First-principles data

Sn₃PtS₃Se₅ (space group P3m1, trigonal), bismuth on the platinum site, 1 out of 4 by rVV10 (remark: doubtful: the moment doesn't fit the electron count, so bands are partly filled on this k-mesh) → total spin magnetic moment of the cell 0.555 μB, max. atomic spin moment m_s 0.062 μB
Ir₅Al₆ (space group C2/m, monoclinic), tin on the aluminum site (12-fold site), 1 out of 18 by PBEsol → energy of substitution 1.62 eV